First-principles data

1. H interstitial near the interface between Al2O3 and In-terminated InP(001), 4.4 Å into the amorphous Al2O3 from interface 1, the upper cation-terminated (001) face of InP against Al2O3, bonded to 1 O at charge +1, bonded to 2 Al at charge -1: r²SCAN (remark: one site in one model; a metastable level in HSE06; the same calculation in HSE06 missed its lab check) trap energy ET − EV for the 0/-1 transition, with respect to the InP valence band 0.34 eV